[B2GP-PLYP-D3(BJ)//ωB97X-D3(BJ)] the gas-phase dissociative ionization e⁻ + MoClBr2 → MoClBr⁺ + Br + 2 e⁻ (remark: not checked against measurements): E_th (thermochemical, 0 K) = 11.86 eV